- A15 Ti3Ir in Pm-3n, substitutional cobalt on the titanium site (Co_Ti), 1 in 24: HSE06 density of states within about 0.4 eV of the Fermi level 0.763 states/eV per atom
- trigonal Ag1 Au2 Co1 In1 in P3m1, substitutional ruthenium on the cobalt site (Ru_Co), 1 in 6: PBEsol density of states within about 0.4 eV of the Fermi level 0.805 states/eV per atom, spin polarisation near the Fermi level -43.82 %, largest spin moment on one atom 1.389 μB